{"compound": "SrCaAuGa", "space_group": "R3m", "method": "HISS+SOC", "calculated band gap [eV]": 0.00}
{"compound": "Sn2Ge2SeTe3", "space_group": "R3m", "method": "rVV10", "formation energy [eV/atom]": -0.25}
{"compound": "thallium gold antimonide TlAu₂Sb", "space_group": "R3̄m, no. 166", "method": "PBEsol", "remark": "without LO-TO splitting", "highest zone-center phonon frequency [cm-1]": 115}
{"compound": "intermetallic YPtAl", "space_group": "P6̄2m, no. 189", "method": "HSE06", "shear modulus (Hill average) [GPa]": 40.03, "Young's modulus (Hill average) [GPa]": 107.7, "elastic constant C11 [GPa]": 152.7, "elastic constant C12 [GPa]": 89.90, "elastic constant C13 [GPa]": 96.27, "elastic constant C33 [GPa]": 177.9}
{"compound": "calcium gold aluminum sulfide CaAu₂AlS₄", "space_group": "I4̄2m, no. 121", "method": "PBEsol+D3(BJ)+SOC", "calculated band gap [eV]": 0.00}
{"compound": "zirconium gallium iron nitride Zr₆Ga₂FeN₃", "space_group": "C2/m, no. 12", "method": "r2SCAN", "calculated band gap [eV]": 0.00}
{"compound": "niobium tin sulfide Nb₃SnS₈", "space_group": "P3̄m1, no. 164", "method": "optPBE-vdW", "volume [Å³/atom]": 22.0}
{"compound": "Ru₄As₆BiP", "space_group": "Cm, no. 8", "method": "HSE06", "volume [Å³/atom]": 17.0}